Calculated properties

ligand-exchange pathway from HfH3F + SiH4 to HfH4 + SiH3F in the gas phase; ωB97X-D3(BJ); Hf-H distance (new bond in the first product) 1.85 Å; Hf-H Mayer bond order (new bond in the first product) 0.96; Hirshfeld charge on the Hf in the first product 0.76 e; Si-F distance (new bond in the second product) 1.61 Å; Si-F Mayer bond order (new bond in the second product) 1.06; Hirshfeld charge on the Si in the second product 0.43 e
Al_Si near the interface of the SiO2-capped polar faces of Al0.25Ga0.75N, 1.3 Å from the N-face Al0.25Ga0.75N (000-1) interface (interface 2) into the amorphous SiO2, bonded to 1 N + 3 O; hybrid DFT (HSE06) (remark: one site in one model; involves a charge at which the stack's own anions bond to each other; this method missed its lab check; includes rebonding); mass-weighted displacement ΔQ between the charge states (+1/0) 12.4 amu^½ Å
AlN, Sc–N complex (Sc_Al–N_i), charge +2, spin 1/2, about Cs symmetry, nucleus: N with 3 Al at 1.86 to 1.91 Å and 1 Sc at 2.02 Å, 2.8 Å from the atom with the most spin, mean of 2 alike; r2SCAN on HSE06 geometries (remark: in a test radical the isotropic part was over 25% off the all-electron value); isotropic ¹⁴N hyperfine coupling a 2.05 MHz; axial ¹⁴N hyperfine coupling b (A∥ = a + 2b) 1.15 MHz
elementary step MoCl4(ads) + SiI3(ads) → MoCl3(ads) + SiClI3(ads) on Si-terminated hexagonal MoSi2(10-11); harmonic transition-state theory on RPBE//rev-vdW-DF2 (remark: the surface itself rearranges; a lower path, on which other bonds change too, may exist); log10 of the backward rate constant in s⁻¹ (300 °C, per site at unit coverages) -0.1
the reaction Ni(CH2CHCH2)2(g) + 3 N2H4(g) → Ni(s) + 6 HCN(g) + 8 H2(g); CCSD(T) with measured sublimation enthalpies; reaction enthalpy at 298 K 3.35 eV
rutile SnO2, Sb–Zn complex (Sb_Sn–Zn_Sn), charge +1, spin 1, about C1 symmetry, nucleus: Sn with 6 O at 2.03 to 2.08 Å, 4.68 Å from the atom with the most spin; r2SCAN on HSE06 geometries; net spin on the atom (in its Voronoi cell) -0.001 electrons
unsupported (100) thin film of fluorite-structured CeO2 (Fm-3m) with 6 cation layers, 3 HF adsorbed on each surface per 29 Å² cell; PBEsol on r2SCAN+rVV10 geometries (remark: not checked against measurements; some molecules are loosely bound and turn easily; sensitive to the arrangement of H); magnitude of the difference between its faces' vacuum levels 0.00 eV
Sc-doped polar orthorhombic HfO2 (Pca2₁) with Sc on 12.5% of cation sites and charge-compensating vacancies on 3.12% of O sites, (001) film biaxially strained by +2%, one Hf28Sc4O62 SQS, P reversal in 32 f.u., lowest path found, path unconstrained; DFT-PBEsol (remark: not checked against measurements; the path passes a structure below both polar states); switching barrier 23.1 meV per formula unit
clean Ta(110), surface Ta atom (bonded to H and 10 Ta, and to N of the adsorbate; 0.1 Å above the adsorbate-free surface's top heavy atom) beside the adsorbed product of the step NH2* → NH* + H* (earlier: NH2 is adsorbed alone), areal coverage of 0.81 per square nanometer; PBEsol ΔSCF on r2SCAN+rVV10 geometries (remark: the product may have lower forms); core-level Ta 4f7/2 binding energy (from the Fermi level, calibrated to one measured line) 22.17 eV; core-level Ta 4f7/2 binding-energy shift (relative to the substrate's own line) 0.61 eV
amorphous In-Zn oxide (In:Zn = 5:1), In atom (neighbours O at 2.03, 2.12 and 2.19 Å; H at 1.78 Å; nearest metal Zn at 3.30 Å; 1.78 Å from the defect) at an O vacancy holding one H (charge +1; as H on metal; the missing O was bonded to 4 In; nearest metals In at 2.0 Å, In at 2.4 Å, In at 2.5 Å, In at 2.7 Å and Zn at 3.1 Å); LAK on r2SCAN geometries (remark: such values missed their lab check, which had only other elements; a learned potential made the glass); quadrupole coupling C_Q of ¹¹⁵In -364 MHz; field-gradient asymmetry η 0.32
ordered ZnSe0.25S0.75 [P-43m, no. 215], interstitial Al, atomically ordered alloy; DD-RSH-CAM (remark: the guest may have taken a host atom's site); distance from the Al atom to its nearest neighbour, S (charge +2) 2.30 Å; distance from the Al atom to its nearest neighbour, S (charge +1) 2.35 Å
ligand-exchange pathway from Al(CH3)2Cl + TiCl4 to Al(CH3)Cl2 + Ti(CH3)Cl3 in the gas phase; ωB97X-D3(BJ); Al-C distance (reacting bond in the first reactant) 1.94 Å; Al-C Mayer bond order (reacting bond in the first reactant) 1.10; Hirshfeld charge on the Al in the first reactant 0.58 e; Ti-Cl distance (reacting bond in the second reactant) 2.16 Å; Ti-Cl Mayer bond order (reacting bond in the second reactant) 1.20; Hirshfeld charge on the Ti in the second reactant 0.42 e
Ta2Si [I4/mcm], free-standing 1.6 nm thick (110) film, 15 atomic layers, both faces Ta-terminated and cut 0.75 Å above the next Si layer, 300 K, current along [001]; RPBE on rescaled r2SCAN geometries (remark: not checked against measurements); ballistic conductance per width (Fermi level shifted by -0.2 eV) 11.0 G₀/nm; ballistic conductance per width (Fermi level shifted by -0.1 eV) 12.6 G₀/nm; ballistic conductance per width (Fermi level shifted by +0.1 eV) 11.1 G₀/nm; ballistic conductance per width (Fermi level shifted by +0.2 eV) 9.56 G₀/nm
O-vacancy–H complex near the interface of HfO2 on SiO2 on Si(001), a-SiO2, 0.1 Å from interface 1 = upper Si(001) surface in contact with SiO2; hybrid DFT (HSE06) (remark: one site in one model; not checked against measurements); passivation reaction energy (negative if exothermic) exchanging atoms with H2 molecules (Fermi level at mid-gap of Si) 0.67 eV
WC [P-6m2, no. 187], interstitial Br, most stable configuration, Br on the site of a displaced C atom, 6 W and 9 C neighboring Br, host C left off lattice positions; DFT (r2SCAN); Bader charge of Br -0.64 e; Bader volume of Br 13.9 Å³
near-interface V_O–N complex for SiO2 on polar-face 4H-SiC, 0.9 Å from interface 1 on the amorphous SiO2 side, Si-face (0001) 4H-SiC/SiO2 interface; hybrid DFT (HSE06) (remark: one site in one model); net spin moment (charge state -1) 0.00 μB; length of the N atom's shortest bond, to Si (charge state -1) 1.599 Å; intrinsic atomic orbital (IAO) charge of the N atom (charge state -1) -1.21 e
monoclinic HfO2 [P21/c], Sr on Hf's site next to a vacancy of O, in its lowest form at each charge; hybrid DFT (HSE06) (remark: not checked against measurements); transition level above valence band (-1/-2) 4.94 eV; pressure coefficient of the transition level's height above the valence band (-1/-2) 12 meV/GPa; pressure coefficient of the transition level's depth below the conduction band (-1/-2) -12 meV/GPa
amorphous InGaZnO4 surface at a coverage of 6.9 OH per nm², surface Ga atom (bonded to 4 O, and to O of the adsorbate; 2.2 Å below the adsorbate-free surface's top heavy atom) beside the adsorbed product of the step O-InCl2* + H2O → O-InCl(OH)* + HCl (earlier: InCl3 monomer binds at O-H and loses Cl as HCl), areal coverage of 0.86 per square nanometer; PBEsol ΔSCF on r2SCAN+rVV10 geometries (remark: its lab check passed, but had no case like this; one small patch, and a learned potential made the glass; the surface is metastable, as it has a lower form; its calibration, in a metal, may not carry over; the product may have lower forms); core-level Ga 2p3/2 binding energy (from the vacuum level of the adsorbate-free surface, calibrated to one measured line) 1121.55 eV
interfacial Hf in the coincidence cell of Cu(111) on Ta-terminated trigonal Ta2N(0001), 1 solute per 0.72 nm², 13:9 surface unit cell match, twist angle 13.9°, Ta2N strain -1.2% and -1.2%; RPBE (remark: not checked against measurements; an idealized interface, with no sites tried inside the Ta2N); segregation energy from a substitutional site in bulk Cu (negative if bound) (most stable site) -0.37 eV
As vacancy near the interface of Al0.25Ga0.75As strained in-plane to the GaAs(001) lattice, d = 0.7 Å from interface 1 into GaAs, NN: 4 Ga; hybrid DFT (HSE06) (remark: one site in one model); net spin moment (charge state 0) 1 μB; shortest distance across the vacancy, Ga-Ga (charge state 0) 2.88 Å; largest Hirshfeld spin of one atom, on Ga (charge state 0) 0.32 μB
rutile TiO2 [P42/mnm, no. 136], substitutional Tc on the Ti site, charge -2, spin 3/2, about Cs symmetry, nucleus: O with 2 Ti at 1.87 to 2.01 Å and 1 Tc at 1.97 Å, 1.97 Å from the atom with the most spin; hybrid DFT (HSE06) (remark: this charge is never the stable one); isotropic ¹⁷O hyperfine coupling a 4.63 MHz; axial ¹⁷O hyperfine coupling b (A∥ = a + 2b) 0.56 MHz; quadrupole coupling eQVzz/h of ¹⁷O -2.16 MHz; field-gradient asymmetry η 0.70; net spin on the atom (in its Voronoi cell) 0.082 electrons; net s spin on the atom (in its PAW sphere) -0.002 electrons
amorphous indium gallium zinc oxide with an atomic ratio of In:Ga:Zn = 3:1:1, O atom (bonded to 2 In and 2 Ga; to 2 In and 1 Ga without the defect; 3.65 Å from the defect) at an O vacancy (charge +2; the missing O was bonded to 2 In and 1 Ga; nearest metals Ga at 1.7 Å, In at 2.1 Å, In at 2.3 Å, In at 3.2 Å and Ga at 3.3 Å); LAK on r2SCAN geometries (remark: such values missed their lab check; a learned potential made the glass); quadrupole coupling C_Q of ¹⁷O 4.17 MHz
hydroxylated m-ZrO2(001) [7.5 bridging OH nm⁻², 0.9 OH nm⁻² → F], 1.07 nm^2 surface supercell; HSE06//r2SCAN+rVV10; shift of the vacuum level from the unmodified surface (against the potential deep in the slab) 0.14 eV
gas-phase protolysis Ru(dmpd)2 + CH3OH → Ru(CH3O)(dmpd) + Hdmpd, Hdmpd: 2,4-dimethyl-1,3-pentadiene, dmpd: 2,4-dimethylpentadienyl; PBE0-D3(BJ)//ωB97X-D3(BJ) (remark: the same calculation in ωB97M-V missed its lab check on activation energies; the saddle lies below the separated products); activation enthalpy at 298 K (from separated reactants, singlet path) 57.9 kJ/mol
hexagonal La2O3, N–Si complex (N_O–Si_La), charge -2, on the O site with 6 La at 2.73 Å, atom: Si with 2 O at 1.76 Å, 1 N at 1.81 Å and 4 La at 3.20 to 3.25 Å, part of the defect; r2SCAN ΔSCF (remark: such values missed their lab check; the frozen core may make Si's shifts 10 to 20% too large); core-level Si 2p binding-energy shift (relative to Si on La's site at charge +1) -2.45 eV; initial-state part of the Si 2p shift (relative to Si on La's site at charge +1) -1.59 eV; final-state (screening) part of the Si 2p shift (relative to Si on La's site at charge +1) -0.86 eV
bare α-Al2O3(0001), Cl atom (in Cl2Si; bonded to Si, and to Al of the surface; Cl-Si 2.35 Å, Cl-surface Al 2.28 Å) of the adsorbed product of the step SiCl3* → SiCl2* + Cl* (earlier: Si2Cl6 dissociates at its bond to SiCl3; SiCl3 = trichlorosilyl), coverage 0.73 per nm²; r2SCAN ΔSCF on r2SCAN+rVV10 geometries (remark: its lab check passed, but had no case like this; the product may have lower forms); core-level Cl 2p3/2 binding energy (from the vacuum level of the adsorbate-free surface, calibrated to one measured line) 205.21 eV
BP (space group F-43m) doped with 6.7×10²⁰ cm⁻³ O occupying 1.56% of the P sublattice, ordered neutral dopants, r2SCAN lattice parameters of the pristine host, site symmetry 3m, spin-orbit coupling neglected; TASK on r2SCAN geometries (remark: not checked against measurements); shift on doping of the lowest level into which the conduction band edge splits (minority spin) -0.043 eV; spectral weight of the lowest level into which the conduction band edge splits (minority spin) 70 %; shift on doping of the second-lowest level into which the conduction band edge splits (minority spin) 0.137 eV; spectral weight of the second-lowest level into which the conduction band edge splits (minority spin) 22 %
clean Ru(0001), band of the in-plane vibration of H bonded to three Ru (mixed with the up-and-down vibration of H bonded to three Ru; the higher in wavenumber of 2 such; one mode per cell) at the reacting site before the step SiH3* → SiH2* + H* (earlier: SiH4 dissociates at its bond to H), supercell cross-section 1.0 nm²; r2SCAN+rVV10 (remark: not checked against measurements; other bonds also changed, which the equation doesn't show); infrared intensity (per cell, field normal to the surface) 0.4 km/mol
Si, N–O complex (N_i–O_i), total spin moment of 1 μB in the 0 charge state and 0 μB in the -1 charge state; HISS (remark: one charge is never the lowest (negative U); this method missed its lab check); transition level above valence band (0/-1) 1.36 eV; transition level below conduction band (0/-1) 0.07 eV
an N vacancy near the interface of amorphous Al2O3 on amorphous Si3N4, 4.1 Å into the amorphous Si3N4 from interface 2, at a site bonded to 2 Si; hybrid DFT (HSE06) (remark: one site in one model; its rebonding leaves an atom further out short of a bond; this method missed its lab check); isotropic Si-29 hyperfine coupling of the atom with the most spin (charge state +2) -224.3 MHz
amorphous In-Ga-Zn oxide (In:Ga:Zn = 5:1:3), O atom (bonded to 2 In and 1 Zn; 3.05 Å from the defect) at an O vacancy with one H 3.0 Å away (charge -1; as H on metal; the missing O was bonded to 1 Ga and 2 Zn; the metals nearest to the vacant site are Ga at 1.6 Å, Zn at 1.7 Å, Zn at 2.0 Å, Zn at 3.0 Å and Zn at 3.2 Å); HSE06 on r2SCAN geometries (remark: such values missed their lab check; a learned potential made the glass; it may ionize in a larger cell; metals trap two of the electrons, and in HSE06 such forms are almost never as stable as charge +1); quadrupole coupling C_Q of ¹⁷O 5.92 MHz
ScAl [Pm-3m, no. 221], neutral Sc vacancy, chemical potentials bounded by the elemental phases or spontaneous vacancy formation, competing compounds not considered; optB86b-vdW on r2SCAN geometries (remark: not checked against measurements); formation energy (Sc-rich) 1.15 eV; formation energy (Al-rich) 0.20 eV